PET-OMat-S (machine-learned potential) gives ZnCN2 [#166] a C44 of 13.30 GPa, a frequency of the highest optical mode at Γ in the computed cell of 2055 cm^-1 and a Poisson's ratio νH in the Hill approximation of 0.357.